LiTl4F5 (space group I4/m) was studied in r2SCAN, where its volume equals 18.2 Å³/atom. ZrTi2O6 (space group Cm) (at p = 10 GPa) was studied in rigid-ion Morse (force field) (remark: doubtful), where its volume equals 11.2 Å³/atom. Within HSE06, Zr2ReRh (space group P4/mmm) is found to have a volume of 17.6 Å³/atom. Within r2SCAN, MgCN2 (magnesium cyanamide) (space group Pnma) is found to have a volume of 10.5 Å³/atom.